First-principles data

According to r2SCAN meta-GGA, RbGdTe$_2$O$_8$ [C2/c, No. 15] has an effective mass of holes at 19° to the c-axis of 3.7 m0, a hole mass 19° off the bc-plane normal of 7.8 m0 and a hole effective mass along b of 23 m0. At the r2SCAN meta-GGA level, Ca$_6$NbO$_8$ [Fm$\bar{3}$m, No. 225] shows a magnitude of e²qQ/h at the Nb site of 42.0 MHz and a highest NQR transition frequency for Nb of 7.00 MHz. At the r2SCAN meta-GGA level, ScTiFe$_4$ [F$\bar{4}$3m, No. 216] shows a μ_0M_s of 0.95 T and a spin polarization at the Fermi level of -24 %. According to r2SCAN meta-GGA, magnesium gallium sulfide [I$\bar{4}$2m, No. 121] has an EFG tensor eigenvalue V$_{zz}$ for Mg of -0.95 ×10²¹ V/m², an electric field gradient asymmetry η at the magnesium nucleus of 0.00, a magnitude of e²qQ/h at the Mg site of 4.58 MHz, a highest NQR transition frequency for Mg of 1.37 MHz, an EFG tensor eigenvalue V$_{zz}$ for Ga of 0.43 ×10²¹ V/m² and an electric field gradient asymmetry η at the gallium nucleus of 0.00. According to r2SCAN meta-GGA, TaVGe [Pnma, No. 62] has an enthalpy of formation of -0.5 eV/atom. At the r2SCAN+U level, NiV$_9$O$_{15}$ [P$\bar{1}$, No. 2] shows a C$_{11}$ of 344 GPa, a C$_{12}$ of 167 GPa, a C$_{13}$ of 160 GPa, a C$_{22}$ of 348 GPa, a C$_{23}$ of 163 GPa and a C$_{33}$ of 350 GPa. According to r2SCAN+rVV10, Ba$_2$GaTeSe$_5$ [Cmc2$_1$, No. 36] has an avg. Bader vol. (Ba) of 26.9 Å³, an avg. Bader vol. (Ga) of 15.4 Å³, an avg. Bader vol. (Te) of 26.1 Å³ and an avg. Bader vol. (Se) of 34.0 Å³. According to r2SCAN meta-GGA, Ti$_3$Mo$_3$B$_4$ [Amm2, No. 38] has an average imaginary part of the interband relative permittivity (800–2500 nm) of 31.